Calculated properties

| compound | space group | theory | calculated band gap [eV] |
|---|---|---|---|
| ordered K1.25Li0.75BaMgH6 | R3m, No. 160 | DD-RSH-CAM with spin-orbit coupling | 4.56 |
| ZrIr2Zn | P4/mmm | HSEsol | 0.00 |
| B4As3P | P63mc, No. 186 | HSE06 | 1.65 |
| Ta3CsO6 | R-3, No. 148 | HSE06 | 1.03 |
| Lu2LaO3N | Pnma, No. 62 | r²SCAN | 1.80 |
| ReBr3 | P21/m | HSE06 | 1.53 |
| Mg8PbSi7F48 | P1, No. 1 | HSE06 | 3.08 |
| Y2Pt5Ga4 | P-3m1 | MS2 | 0.00 |
| Cd30SnSe21S11 | Cm | HSE06 | 1.39 |
| NaCa15Y31GeO64 | Cm | HSE06 | 5.24 |
| B4AsP3 | P3m1, No. 156 | HSE06 | 1.60 |
| CdZnBe2Te4 | P21 | HSE06 | 2.72 |